rutile stannic oxide in P4₂/mnm, In-on-Sn substitution, charge +1, spin 1, about C2v symmetry, nucleus: Sn with 6 O at 2.06 to 2.07 Å, 3.73 Å from the atom with the most spin, mean of 2 alike by r²SCAN on HSE06 geometries (remark: the isotropic part lacks core polarization) -> isotropic ¹¹⁹Sn hyperfine coupling a 11.5 MHz, axial ¹¹⁹Sn hyperfine coupling b (A∥ = a + 2b) -0.23 MHz